Calculated properties

1. amorphous In-Ga-Zn-O (In:Ga:Zn = 1:2:1), O atom (bonded to 1 In and 2 Ga; 2.44 Å from the defect) at interstitial H (charge +1; as a hydroxyl; nearest metals Zn at 2.4 Å, Ga at 2.4 Å, In at 2.4 Å, Ga at 2.8 Å and In at 2.8 Å): r2SCAN (remark: such values missed their lab check; a learned potential made the glass) ¹⁷O C_Q 6.18 MHz, EFG asymmetry parameter η 0.35
2. amorphous In-Ga-Zn-O (In:Ga:Zn = 1:1:4), O atom (bonded to 1 In and 2 Zn at 1.86 to 2.08 Å), defect-free, quenched sample 4: r2SCAN with semicore states (remark: such values missed their lab check; a learned potential made the glass) ¹⁷O C_Q 4.74 MHz
3. amorphous gallium zinc oxide with an atomic Ga:Zn ratio of 2:1, O atom (bonded to 3 Ga at 1.80 to 2.04 Å), defect-free, quenched sample 2: HSE06 on r2SCAN geometries (remark: such values missed their lab check; a learned potential made the glass) ¹⁷O C_Q 4.92 MHz
4. amorphous InGaZnO4, O atom (bonded to 1 In and 2 Ga; 2.17 Å from the defect) at interstitial H (charge -1; as a hydroxyl; nearest metals Ga at 2.2 Å, Zn at 2.4 Å, Ga at 2.4 Å, In at 2.9 Å and Ga at 3.0 Å): r2SCAN (remark: such values missed their lab check; a learned potential made the glass; metals trap two of the electrons, and in HSE06 such forms are almost never as stable as charge +1; includes a lasting rearrangement of the glass) ¹⁷O C_Q 6.04 MHz, EFG asymmetry parameter η 0.30
5. amorphous-phase Ga$_{2}$O$_{3}$, O atom (bonded to 3 Ga; 2.74 Å from the defect) at interstitial H (charge +1; as a hydroxyl; nearest metals Ga at 2.4 Å, Ga at 2.5 Å, Ga at 3.0 Å, Ga at 3.3 Å and Ga at 3.4 Å): HSE06 on r2SCAN geometries (remark: such values missed their lab check; a learned potential made the glass) ¹⁷O C_Q 4.16 MHz
6. amorphous In-Ga-Zn oxide (In:Ga:Zn = 1:3:6), O atom (bonded to 1 In, 1 Ga and 2 Zn at 1.86 to 2.44 Å), defect-free, quenched sample 3: LAK on r2SCAN geometries (remark: such values missed their lab check; a learned potential made the glass) ¹⁷O C_Q -2.04 MHz
7. amorphous-phase In$_{2}$O$_{3}$, O atom (bonded to 4 In; 2.92 Å from the defect) at an O vacancy (charge +2; the missing O was bonded to 4 In; nearest metals In at 2.3 Å, In at 2.5 Å, In at 2.5 Å, In at 2.6 Å and In at 3.1 Å): r2SCAN (remark: such values missed their lab check; a learned potential made the glass) ¹⁷O C_Q -2.61 MHz, EFG asymmetry parameter η 0.20
8. amorphous In-Ga-Zn-O (In:Ga:Zn = 5:1:6), O atom (bonded to 4 In and 1 Zn; 2.97 Å from the defect) at an O vacancy holding one H (charge +1; as H on metal; the missing O was bonded to 4 In; nearest metals In at 1.9 Å, In at 2.3 Å, In at 2.3 Å, In at 2.4 Å and In at 3.8 Å): LAK on r2SCAN geometries (remark: such values missed their lab check; a learned potential made the glass) ¹⁷O C_Q 1.13 MHz
9. amorphous In-Ga-Zn-O (In:Ga:Zn = 10:1:1), O atom (bonded to 3 In; 3.06 Å from the defect) at an O vacancy holding one H (charge +1; as H on metal; the missing O was bonded to 2 In, 1 Ga and 1 Zn; nearest metals In at 2.1 Å, Zn at 2.2 Å, In at 2.2 Å, Ga at 2.4 Å and In at 3.6 Å): HSE06 on r2SCAN geometries (remark: such values missed their lab check; a learned potential made the glass) ¹⁷O C_Q 4.26 MHz
10. amorphous indium gallium oxide with an atomic In:Ga ratio of 1:1, O atom (bonded to 3 In and 1 Ga; 3.28 Å from the defect) at an O vacancy holding two H (charge +2; as one H on metal and a hydroxyl; the missing O was bonded to 1 In and 2 Ga; nearest metals Ga at 1.8 Å, Ga at 1.9 Å, In at 2.4 Å, Ga at 3.4 Å and In at 3.8 Å): LAK on r2SCAN geometries (remark: such values missed their lab check; a learned potential made the glass) ¹⁷O C_Q 2.19 MHz
11. amorphous In-Ga oxide (In:Ga = 3:1), O atom (bonded to 3 In and 1 Ga at 1.85 to 2.32 Å), defect-free, quenched sample 4: r2SCAN (remark: such values missed their lab check; a learned potential made the glass) ¹⁷O C_Q -2.52 MHz, EFG asymmetry parameter η 0.54
12. amorphous In-Ga-Zn-O (In:Ga:Zn = 1:4:1), O atom (bonded to 2 In and 2 Ga; 2.49 Å from the defect) at an O vacancy holding one H (charge -1; as H on metal; the missing O was bonded to 1 In and 2 Ga; nearest metals Ga at 1.4 Å, In at 1.9 Å, Ga at 2.1 Å, In at 3.4 Å and Ga at 3.5 Å): HSE06 on r2SCAN geometries (remark: such values missed their lab check; a learned potential made the glass; metals trap two of the electrons, and in HSE06 such forms are almost never as stable as charge +1; the sign means little, as η is near 1) ¹⁷O C_Q 2.76 MHz
13. amorphous In-Ga-Zn-O (In:Ga:Zn = 2:3:1), O atom (bonded to 2 In and 1 Zn; to 2 In, 1 Ga and 1 Zn without the defect; 2.61 Å from the defect) at an O vacancy holding one H (charge -1; as H on metal; the missing O was bonded to 2 In, 1 Ga and 1 Zn; nearest metals In at 1.5 Å, In at 1.8 Å, In at 2.6 Å, In at 2.8 Å and Ga at 3.4 Å): r2SCAN (remark: such values missed their lab check; a learned potential made the glass; metals trap two of the electrons, and in HSE06 such forms are almost never as stable as charge +1) ¹⁷O C_Q 4.57 MHz, EFG asymmetry parameter η 0.19
14. amorphous In-Ga-Zn oxide (In:Ga:Zn = 2:2:1), O atom (bonded to 3 Ga; 2.53 Å from the defect) at interstitial H (charge -1; as H on metal; nearest metals In at 2.0 Å, Ga at 2.1 Å, In at 2.2 Å, Ga at 2.6 Å and Ga at 3.0 Å): HSE06 on r2SCAN geometries (remark: such values missed their lab check; a learned potential made the glass; usually not the lowest form at this charge) ¹⁷O C_Q 6.47 MHz
15. amorphous Ga-Zn oxide (Ga:Zn = 5:1), O atom (bonded to 2 Ga and 1 Zn; 3.93 Å from the defect) at an O vacancy (charge 0; the missing O was bonded to 3 Ga; nearest metals Ga at 1.6 Å, Ga at 1.6 Å, Ga at 2.3 Å, Ga at 3.3 Å and Ga at 3.7 Å): HSE06 on r2SCAN geometries (remark: such values missed their lab check; a learned potential made the glass; the sign means little, as η is near 1) ¹⁷O C_Q -5.62 MHz
16. amorphous In-Ga-Zn oxide (In:Ga:Zn = 1:1:2), O atom (bonded to 1 In, 1 Ga and 2 Zn; 3.87 Å from the defect) at an O vacancy (charge 0; the missing O was bonded to 1 In, 1 Ga and 2 Zn; nearest metals Zn at 1.8 Å, Ga at 2.1 Å, In at 2.5 Å, Zn at 2.6 Å and Zn at 2.9 Å): LAK on r2SCAN geometries (remark: such values missed their lab check; a learned potential made the glass) ¹⁷O C_Q -1.73 MHz